First-principles data

At the r²SCAN level, InTcFe2 (Cmcm) shows a formation energy of 0.0 eV per atom. At the r²SCAN level, PbGe24Si11O72 (P1) shows a formation energy of -2.1 eV per atom. At the r²SCAN+D4 level, SbTe5 (P-3m1) shows a formation energy of 0.0 eV per atom. At the HSE06 level, Cs3Ge3As (R3m) shows a formation energy of -0.3 eV per atom. According to r²SCANh, Cu12Cd6Sb2Si5Te11S12 (P1) has a formation energy of -0.4 eV per atom. At the r²SCAN+rVV10 level, Cd6ZnS7HCl (Pmn2_1) shows a formation energy of -0.8 eV per atom. At the r²SCAN+rVV10 level, InAl3Te6 (P1) shows a formation energy of -0.5 eV per atom. According to GGA-PBEsol, Mo7Al5N14 (Cmcm) has a formation energy of -0.9 eV per atom. At the r²SCAN level, ordered Zr0.75Ti0.25C (Pm-3m) shows a formation energy of -0.9 eV per atom. At the r²SCAN+rVV10 level, SrPdO3 (Pnma) shows a formation energy of -1.7 eV per atom. According to r²SCAN+rVV10, In4SiTe3Se (Pa-3) has a formation energy of -0.4 eV per atom. According to r²SCAN+rVV10, Cu3Hg2I7 (C2221) has a formation energy of -0.2 eV per atom. According to r²SCAN, ordered Ta1.25Nb0.75C (Pm) has a formation energy of -0.7 eV per atom. At the r²SCAN level, CsTi2W8Si20N40 (Pm) shows a formation energy of -1.1 eV per atom. According to r²SCAN, Ti7NaN8 (Fm-3m) has a formation energy of -1.8 eV per atom. According to r²SCAN, ZnMg2O3 (C2/m) has a formation energy of -2.5 eV per atom. At the r²SCAN level, AuPd3S4 (Cmmm) shows a formation energy of -0.4 eV per atom. At the r²SCAN+rVV10 level, CrLiTe2 (R-3m) shows a formation energy of -0.7 eV per atom. At the r²SCAN level, Bi2Rb2Si3O12 (P2_13) shows a formation energy of -2.1 eV per atom. According to r²SCAN, half-Heusler CoMnSb (F-43m) has a formation energy of -0.1 eV per atom. At the r²SCAN+rVV10 level, Mn3Y2Te3O18 (R-3c) shows a formation energy of -2.0 eV per atom. According to r²SCAN, La3InO6 (Ia-3) has a formation energy of -3.1 eV per atom. At the r²SCAN level, ZnB2O4 (R-3) shows a formation energy of -2.3 eV per atom. According to r²SCAN, BiGa2Au2Pt4Mg3 (I4/mmm) has a formation energy of -0.6 eV per atom. At the r²SCAN level, GaY4CaS4 (I4/m) shows a formation energy of -2.0 eV per atom. At the r²SCAN level, InZr3 (Pm-3n) shows a formation energy of -0.3 eV per atom. According to r²SCAN+rVV10, Mg2CuN2 (I4/mmm) has a formation energy of -0.5 eV per atom. According to r²SCAN, Pd3CaN (Pm-3m) has a formation energy of -0.3 eV per atom. At the r²SCAN level, ordered Li2SrGe0.8Si0.2O4 (I-4) shows a formation energy of -2.5 eV per atom. At the r²SCAN level, RhNa4H4F (I4/m) shows a formation energy of -0.7 eV per atom. According to r²SCAN, Cu4Nb5Si4 (I4/m) has a formation energy of -0.5 eV per atom. At the r²SCAN level, V3Au2AgO12 (C2/c) shows a formation energy of -1.5 eV per atom.